an optimally tuned hybrid gives Ni2In-type CaF2 (space group P63/mmc) a theoretical bandgap of 11.22 eV. In experiments on CaF2 (Fm-3m), the band gap is 12.5 eV.
r2SCAN+rVV10 predicts that RbBa2GaTe4 (space group Pnma) has a theoretical bandgap of 2.04 eV.